Calculated properties

Na3AsS4 (Pmn21) by PBEsol → lowest eigenvalue of the piezoelectric strain tensor d_3jk (field along polar axis 3) -20.9 pC/N, maximum thickness-shear mode (TSM) coupling k² 10.9 %, maximum e31,f 0.45 C/m², (e31,f²/ε)_max 2.5 GPa